Simulation summary

| crystal | space group | method | result |
|---|---|---|---|
| AcB$_{12}$H$_{12}$ | P31c | r²SCAN | density of states at the Fermi level with spin-orbit coupling 0.19 per eV per atom |
| Au$_{5}$Ge | C2 | r²SCAN | density of states at the Fermi level with spin-orbit coupling 0.28 per eV per atom |
| Sr$_{2}$Pt$_{4}$ZnAl$_{3}$ | P$\bar{4}$m2 | r²SCAN | density of states at the Fermi level with spin-orbit coupling 0.43 per eV per atom |
| Sr$_{2}$Pt$_{3}$Al$_{9}$ | C2/c | r²SCAN | density of states at the Fermi level with spin-orbit coupling 0.17 per eV per atom |
| CeBePuN$_{3}$ | P2$_{1}$/m | r²SCAN | density of states at the Fermi level with spin-orbit coupling 0.80 per eV per atom |
| Au$_{8}$SnSb$_{6}$ | P$\bar{1}$ | r²SCAN | density of states at the Fermi level with spin-orbit coupling 0.31 per eV per atom |
| ScHfAl$_{2}$ | Cmmm | r²SCAN | density of states at the Fermi level with spin-orbit coupling 0.61 per eV per atom; cohesive energy including spin-orbit coupling 4.72 eV per atom |
| Fe$_{3}$Sn$_{2}$ | Pnma | r²SCAN | density of states at the Fermi level with spin-orbit coupling 0.43 per eV per atom |
| MgAu4Al3 | I4/mmm | r²SCAN | density of states at the Fermi level with spin-orbit coupling 0.26 per eV per atom |
| Mg$_{2}$PtZn | I$\bar{4}$m2 | r²SCAN | density of states at the Fermi level with spin-orbit coupling 0.24 per eV per atom; cohesive energy including spin-orbit coupling 3.04 eV per atom |
| HfRh2Pt | P4/mmm | r²SCAN | density of states at the Fermi level with spin-orbit coupling 0.55 per eV per atom; cohesive energy including spin-orbit coupling 6.37 eV per atom |
| Ti2FeNiIr2Ga2 | P-4m2 | r²SCAN | density of states at the Fermi level with spin-orbit coupling 0.45 per eV per atom |
| Ba2RhBiN | P4/mmm | r2SCAN+rVV10 | density of states at the Fermi level with spin-orbit coupling 0.36 per eV per atom |
| Li4Hg3Bi | I4/mmm | r²SCAN | density of states at the Fermi level with spin-orbit coupling 0.32 per eV per atom |
| Ti$_{2}$Pd$_{6}$Pt | C2/m | r²SCAN | density of states at the Fermi level with spin-orbit coupling 0.75 per eV per atom |
| YNi4Pt8 | I4/mmm | r²SCAN | density of states at the Fermi level with spin-orbit coupling 0.99 per eV per atom; cohesive energy including spin-orbit coupling 5.23 eV per atom |
| VNi2Pt2 | C2/m | r²SCAN | density of states at the Fermi level with spin-orbit coupling 1.05 per eV per atom; cohesive energy including spin-orbit coupling 5.14 eV per atom |
| AuGeSe | Pca2$_{1}$ | r²SCAN | density of states at the Fermi level with spin-orbit coupling 0.46 per eV per atom |
| YAuZn$_{4}$ | Cmcm | r²SCAN | density of states at the Fermi level with spin-orbit coupling 0.49 per eV per atom |
| V$_{2}$Ir$_{2}$Pd | P4/mbm | r²SCAN | density of states at the Fermi level with spin-orbit coupling 0.76 per eV per atom |
| Zr$_{5}$Co$_{2}$Au$_{2}$ | Cmce | r²SCAN | density of states at the Fermi level with spin-orbit coupling 0.86 per eV per atom |
| Mg$_{4}$IrGa | I4/mcm | r²SCAN | density of states at the Fermi level with spin-orbit coupling 0.39 per eV per atom |
| TiFeCoSn | F$\bar{4}$3m | r²SCAN | density of states at the Fermi level with spin-orbit coupling 0.32 per eV per atom |
| Pt$_{2}$MnGa | I4/mmm | r²SCAN | density of states at the Fermi level with spin-orbit coupling 0.29 per eV per atom |